First-principles data

PbMgSe2 (Pmc21) / r²SCAN / m_h* (harmonic average over directions): 0.896 m_e / median optical transition energy: 4.803 eV
MgSnF6 (P-31c) / r²SCAN (remark: doubtful) / m_h* (harmonic average over directions): 5.464 m_e
C23H12F3NO6Se4 (P-1), on the lattice of C23H12F3NO6S4 / rVV10 / m_h* (harmonic average over directions): 2.652 m_e
HfW2Se8 (P-3m1) / LDA / m_h* (harmonic average over directions): 0.490 m_e
X2 phase Y2SiO5, +2% biaxial strain in the (001) plane, other dimensions held / PBEsol (remark: doubtful) / m_h* (harmonic average over directions): 1.899 m_e
Zr3Pd4Sb4 (I-42m) / r²SCAN (remark: doubtful) / m_h* (harmonic average over directions): 0.440 m_e
Al7AsSb6 (I-4m2) / PBEsol / m_h* (harmonic average over directions): 0.186 m_e
ZnSn3O4 (I4mm) / rVV10 / m_h* (harmonic average over directions): 1.285 m_e
3R-Lu2CCl2, -2% uniaxial strain along [1-100] / r²SCAN / m_h* (harmonic average over directions): 1.005 m_e
Cd3Sn2Se3TeS (Cm) / BEEF-vdW / m_h* (harmonic average over directions): 1.292 m_e
HfTi2Pt4Sb4 (Ama2) / PBEsol (remark: doubtful) / m_h* (harmonic average over directions): 0.488 m_e
HfZrMo4O16 (C2) / vdW-DF2 (remark: doubtful) / m_h* (harmonic average over directions): 2.210 m_e
CaTiO3 (P4mm) / rev-vdW-DF2 (remark: doubtful) / m_h* (harmonic average over directions): 1.304 m_e
RbK4CuAs2 (R-3m) / AK13 (remark: doubtful) / m_h* (harmonic average over directions): 2.574 m_e
tetragonal SrSnO3 (I4/mcm), +3% biaxial strain in the (001) plane / HSE06 (remark: doubtful) / m_h* (harmonic average over directions): 1.598 m_e
GeC (R3m), on the lattice of SiC / PBEsol / m_h* (harmonic average over directions): 0.448 m_e